First-principles data

Within r²SCAN on HSE06 geometries, the Ca(Ga)–Cl(O) complex in monoclinic Ga2O3 (charge +1, spin 1/2, on the O site with 3 Ga at a mean 1.91 Å and the Ga site with 6 O at a mean 2.00 Å, about C1 symmetry, nucleus: Ga with 4 O at 1.83 to 1.87 Å, 4.32 Å from the atom with the most spin) is found to have a ⁶⁹Ga quadrupolar coupling constant CQ of 15.3 MHz and an integrated spin magnetization in the atom's Voronoi volume of 0.001 electrons.

Within HSE06, the Ca(Ga)–Sc(Ga) complex in GaN (charge +1, spin 1, about Cs symmetry, nucleus: Ga with 4 N at 1.92 to 1.96 Å, 1.96 Å from the atom with the most spin, mean of 2 alike) is found to have a ⁶⁹Ga quadrupolar coupling constant CQ of 21.8 MHz, a η of 0.42, an integrated spin magnetization in the atom's Voronoi volume of -0.008 electrons, a spin-up minus spin-down s occupation in the atom's PAW sphere of -0.006 electrons, a p contribution to the site's PAW-sphere spin magnetisation of -0.011 electrons and a d-projected spin magnetization within the atom's PAW sphere of 0.008 electrons.